[PBEsol] G-phase Ta6Ni16Si7, Bi-on-Si substitution (site 1 of 2), on 1 of 7 sublattice sites: cell parameter a = 11.27 Å, average bond length at the dopant site (8 nearest neighbors) = 2.430 Å, relative variation of the volume per atom = 4.079 %